{"formula": "InGaZnO4 in the amorphous phase", "case": "O atom (bonded to 2 Ga and 1 Zn; 1.91 Å from the defect) at interstitial H (charge +1; as a hydroxyl; nearest metals In at 2.6 Å, Ga at 2.7 Å, Zn at 2.7 Å, Zn at 2.8 Å and Ga at 3.0 Å)", "xc": "DFT-r2SCAN", "remark": "not checked against measurements; a learned potential made the glass; without the cell's charged background, about 0.2 eV higher per unit of positive charge; with the core hole its sign may differ", "initial-state O 1s binding energy relative to the average for oxygen in the defect-free film [eV]": 0.48, "change in the atom's initial-state O 1s binding energy on introducing the defect [eV]": 0.37}
{"formula": "amorphous indium gallium zinc oxide with an atomic ratio of In:Ga:Zn = 2:1:1", "case": "O atom (bonded to 4 In; 3.26 Å from the defect) at an O vacancy holding two H (charge +2; as one H on metal and a hydroxyl; the missing O was bonded to 1 In, 1 Ga and 1 Zn; nearest metals Ga at 1.8 Å, Zn at 2.1 Å, In at 2.1 Å, Ga at 3.0 Å and Zn at 3.6 Å)", "xc": "DFT-r2SCAN", "remark": "not checked against measurements; a learned potential made the glass; includes a lasting rearrangement of the glass; without the cell's charged background, about 0.2 eV higher per unit of positive charge; with the core hole its sign may differ", "initial-state O 1s binding energy relative to the average for oxygen in the defect-free film [eV]": 0.28, "change in the atom's initial-state O 1s binding energy on introducing the defect [eV]": 0.27}
{"formula": "Ga2O3 in the amorphous phase", "case": "O atom (neighbours Ga at 1.83 Å (which has 4 O), Ga at 1.91 Å (5 O), Ga at 1.94 Å (5 O)), quenched, defect-free, sample ID 3", "xc": "DFT-r2SCAN", "remark": "not checked against measurements; a learned potential made the glass", "initial-state O 1s binding energy relative to the average for oxygen in the defect-free film [eV]": -0.19}
{"formula": "amorphous In-Ga-O with In:Ga = 1:2", "case": "O atom (bonded to 3 In and 1 Ga; 3.39 Å from the defect) at an O vacancy holding one H (charge +1; as H on metal; the missing O was bonded to 2 In and 1 Ga; nearest metals Ga at 1.9 Å, In at 2.2 Å, In at 2.4 Å, Ga at 3.0 Å and Ga at 3.4 Å)", "xc": "DFT-r2SCAN", "remark": "not checked against measurements; a learned potential made the glass; without the cell's charged background, about 0.2 eV higher per unit of positive charge; with the core hole its sign may differ", "initial-state O 1s binding energy relative to the average for oxygen in the defect-free film [eV]": 0.22, "change in the atom's initial-state O 1s binding energy on introducing the defect [eV]": -0.08}
{"formula": "amorphous In-Ga-Zn oxide (In:Ga:Zn = 2:1:3)", "case": "O atom (bonded to 1 In, 1 Ga and 1 Zn; 3.30 Å from the defect) at an O vacancy holding one H (charge -1; as H on metal; the missing O was bonded to 1 In and 2 Zn; nearest metals Zn at 1.9 Å, Zn at 2.2 Å, In at 2.4 Å, In at 2.8 Å and Zn at 3.1 Å)", "xc": "DFT-r2SCAN", "remark": "not checked against measurements; a learned potential made the glass; it may ionize in a larger cell; metals trap two of the electrons, and in HSE06 such forms are almost never as stable as charge +1; without the cell's charged background, about 0.2 eV higher per unit of positive charge; with the core hole its sign may differ", "initial-state O 1s binding energy relative to the average for oxygen in the defect-free film [eV]": -0.56, "change in the atom's initial-state O 1s binding energy on introducing the defect [eV]": -0.33}
{"formula": "amorphous In-Ga-O with In:Ga = 1:5", "case": "O atom (neighbours Ga at 1.87 Å (which has 4 O), Ga at 2.01 Å (5 O), Ga at 2.09 Å (5 O), In at 2.34 Å (6 O); 2.43 Å from the defect) at interstitial H (charge -1; as H on metal; nearest metals Ga at 1.7 Å, In at 2.3 Å, Ga at 2.5 Å, In at 2.8 Å and In at 3.1 Å)", "xc": "DFT-r2SCAN", "remark": "not checked against measurements; a learned potential made the glass; usually not the lowest form at this charge; without the cell's charged background, about 0.2 eV higher per unit of positive charge; with the core hole its sign may differ", "initial-state O 1s binding energy relative to the average for oxygen in the defect-free film [eV]": -0.14, "change in the atom's initial-state O 1s binding energy on introducing the defect [eV]": -0.48}
{"formula": "amorphous indium gallium zinc oxide with an atomic ratio of In:Ga:Zn = 3:2:1", "case": "O atom (neighbours Ga at 1.92 Å (which has 4 O), In at 2.16 Å (5 O), In at 2.17 Å (6 O), In at 2.31 Å (5 O); 1.73 Å from the defect) at an O vacancy holding one H (charge -1; as H on metal; the missing O was bonded to 2 In and 2 Ga; nearest metals In at 2.0 Å, In at 2.3 Å, Ga at 2.3 Å, Ga at 2.3 Å and In at 2.9 Å)", "xc": "DFT-r2SCAN", "remark": "not checked against measurements; a learned potential made the glass; it may ionize in a larger cell; metals trap two of the electrons, and in HSE06 such forms are almost never as stable as charge +1; without the cell's charged background, about 0.2 eV higher per unit of positive charge; with the core hole its sign may differ", "initial-state O 1s binding energy relative to the average for oxygen in the defect-free film [eV]": 0.14, "change in the atom's initial-state O 1s binding energy on introducing the defect [eV]": -0.52}
{"formula": "amorphous indium gallium zinc oxide with an atomic ratio of In:Ga:Zn = 3:1:2", "case": "O atom (bonded to 3 In and 1 Zn; 3.73 Å from the defect) at interstitial H (charge +1; as a hydroxyl; nearest metals Zn at 2.3 Å, Zn at 2.3 Å, In at 2.6 Å, In at 2.9 Å and In at 3.0 Å)", "xc": "DFT-r2SCAN", "remark": "not checked against measurements; a learned potential made the glass; without the cell's charged background, about 0.2 eV higher per unit of positive charge; with the core hole its sign may differ", "initial-state O 1s binding energy relative to the average for oxygen in the defect-free film [eV]": -0.15, "change in the atom's initial-state O 1s binding energy on introducing the defect [eV]": 0.23}
{"formula": "amorphous indium gallium zinc oxide with an atomic ratio of In:Ga:Zn = 4:1:1", "case": "O atom (bonded to 3 In; to 3 In and 1 Zn without the defect; 2.79 Å from the defect) at interstitial H (charge -1; as H on metal; nearest metals Zn at 1.6 Å, In at 1.8 Å, In at 3.0 Å, Ga at 3.2 Å and In at 3.2 Å)", "xc": "DFT-r2SCAN", "remark": "not checked against measurements; a learned potential made the glass; usually not the lowest form at this charge; without the cell's charged background, about 0.2 eV higher per unit of positive charge; with the core hole its sign may differ", "initial-state O 1s binding energy relative to the average for oxygen in the defect-free film [eV]": -0.10, "change in the atom's initial-state O 1s binding energy on introducing the defect [eV]": -0.27}
{"formula": "amorphous indium gallium zinc oxide with an atomic ratio of In:Ga:Zn = 1:3:2", "case": "O atom (bonded to 1 In, 1 Ga and 1 Zn; 3.25 Å from the defect) at interstitial H (charge +1; as a hydroxyl; nearest metals Ga at 2.5 Å, Zn at 2.6 Å, Zn at 2.6 Å, Zn at 2.7 Å and Zn at 2.7 Å)", "xc": "DFT-r2SCAN", "remark": "not checked against measurements; a learned potential made the glass; without the cell's charged background, about 0.2 eV higher per unit of positive charge; with the core hole its sign may differ", "initial-state O 1s binding energy relative to the average for oxygen in the defect-free film [eV]": 0.07, "change in the atom's initial-state O 1s binding energy on introducing the defect [eV]": 0.18}
{"formula": "amorphous In-Zn oxide (In:Zn = 2:1)", "case": "O atom (bonded to 3 In; 2.88 Å from the defect) at interstitial H (charge -1; as a hydroxyl; nearest metals In at 2.5 Å, In at 2.8 Å, In at 2.8 Å, In at 3.1 Å and In at 3.4 Å)", "xc": "DFT-r2SCAN", "remark": "not checked against measurements; a learned potential made the glass; metals trap two of the electrons, and in HSE06 such forms are almost never as stable as charge +1; includes a lasting rearrangement of the glass; without the cell's charged background, about 0.2 eV higher per unit of positive charge; with the core hole its sign may differ", "initial-state O 1s binding energy relative to the average for oxygen in the defect-free film [eV]": -0.30, "change in the atom's initial-state O 1s binding energy on introducing the defect [eV]": -0.11}
{"formula": "amorphous In-Ga-O with In:Ga = 2:1", "case": "O atom (bonded to 2 In and 1 Ga; 3.45 Å from the defect) at an O vacancy holding one H (charge +1; as H on metal; the missing O was bonded to 3 In and 1 Ga; nearest metals In at 2.1 Å, Ga at 2.1 Å, In at 2.4 Å, In at 2.6 Å and In at 3.3 Å)", "xc": "DFT-r2SCAN", "remark": "not checked against measurements; a learned potential made the glass; without the cell's charged background, about 0.2 eV higher per unit of positive charge; with the core hole its sign may differ", "initial-state O 1s binding energy relative to the average for oxygen in the defect-free film [eV]": -0.26, "change in the atom's initial-state O 1s binding energy on introducing the defect [eV]": -0.14}
{"formula": "amorphous indium gallium zinc oxide with an atomic ratio of In:Ga:Zn = 1:1:2", "case": "O atom (bonded to 1 In and 3 Zn; to 2 In and 2 Zn without the defect; 3.83 Å from the defect) at an O vacancy holding two H (charge 0; as two H on metals; the missing O was bonded to 1 In and 3 Zn; nearest metals Zn at 1.8 Å, In at 2.1 Å, Zn at 2.1 Å, Zn at 2.6 Å and Zn at 3.5 Å)", "xc": "DFT-r2SCAN", "remark": "not checked against measurements; a learned potential made the glass; with the core hole its sign may differ", "initial-state O 1s binding energy relative to the average for oxygen in the defect-free film [eV]": -0.16, "change in the atom's initial-state O 1s binding energy on introducing the defect [eV]": 0.16}
{"formula": "amorphous In-Zn-O with In:Zn = 5:1", "case": "O atom (bonded to 1 In and 3 Zn; 3.56 Å from the defect) at an O vacancy (charge +2; the missing O was bonded to 1 In and 2 Zn; nearest metals In at 2.4 Å, Zn at 2.4 Å, Zn at 2.7 Å, In at 3.6 Å and In at 3.7 Å)", "xc": "DFT-r2SCAN", "remark": "not checked against measurements; a learned potential made the glass; without the cell's charged background, about 0.2 eV higher per unit of positive charge; with the core hole its sign may differ", "initial-state O 1s binding energy relative to the average for oxygen in the defect-free film [eV]": 0.00, "change in the atom's initial-state O 1s binding energy on introducing the defect [eV]": 0.28}
{"formula": "amorphous indium gallium zinc oxide with an atomic ratio of In:Ga:Zn = 10:1:1", "case": "O atom (bonded to 4 In; 3.61 Å from the defect) at an O vacancy (charge 0; the missing O was bonded to 3 In; nearest metals In at 1.8 Å, In at 1.8 Å, In at 3.0 Å, In at 3.2 Å and In at 3.5 Å)", "xc": "DFT-r2SCAN", "remark": "not checked against measurements; a learned potential made the glass; with the core hole its sign may differ", "initial-state O 1s binding energy relative to the average for oxygen in the defect-free film [eV]": 0.11, "change in the atom's initial-state O 1s binding energy on introducing the defect [eV]": -0.10}
{"formula": "amorphous In-Ga-Zn oxide (In:Ga:Zn = 1:3:6)", "case": "O atom (bonded to 3 Ga and 1 Zn; 2.97 Å from the defect) at an O vacancy (charge 0; the missing O was bonded to 1 Ga and 3 Zn; nearest metals Ga at 1.6 Å, Zn at 1.6 Å, Zn at 1.9 Å, Zn at 2.5 Å and Zn at 3.3 Å)", "xc": "DFT-r2SCAN", "remark": "not checked against measurements; a learned potential made the glass; with the core hole its sign may differ", "initial-state O 1s binding energy relative to the average for oxygen in the defect-free film [eV]": 0.62, "change in the atom's initial-state O 1s binding energy on introducing the defect [eV]": -0.16}